| compound | case | method | remark | result |
|---|---|---|---|---|
| the reaction N2H4* → 2 NH2* on Mo(110) precovered with 1.1 PhEt per nm² | 1.75 nm² cell, PhEt: ethylbenzene | rev-vdW-DF2 | - | TS bond distance of the cleaving N–N bond 1.76 Å; TS imaginary mode frequency with a frozen slab (absolute value) 567 cm-1; transition-state net Bader charge of the adsorbate -0.23 e; zero-point vibrational energy correction to the forward reaction barrier -0.10 eV |
| the gas-phase dissociative ionization e⁻ + SiH3(CH2SiMe3) → SiH2(CH2SiMe3) + H⁺ + 2 e⁻ | - | r2SCAN-D4//ωB97X-D3(BJ) | not checked against measurements | thermochemical threshold at 0 K 17.30 eV |
| nitrogen substituting for oxygen in amorphous indium gallium zinc oxide (In:Ga:Zn = 3:2:1) | at an O site originally bonded to Ga at 1.84 Å, In at 2.08 Å, In at 2.11 Å | DD-PBE0 | a learned potential made the glass; not checked against measurements, and a related check on crystals missed; a single hole may be bound too weakly; one site in one model | donor ionization energy (+1/0) 0.92 eV; trap depth Ec − Et (0/-1) 0.55 eV; trap level Et − Ev (+1/0) 2.41 eV; acceptor ionization energy (0/-1) 2.77 eV |
| bare α-Al2O3(0001) | C atom (bonded to H and 3 F) of intact adsorbed CHF3, coverage 0.73 per nm² | PBEsol ΔSCF on r2SCAN+rVV10 geometries | its lab check passed, but had no case like this; less sure, as electrons probably drifted into a level that the hole pulls down | C 1s XPS peak position on a binding-energy scale zeroed at the adsorbate-free surface's vacuum level and calibrated with one measured line 297.87 eV |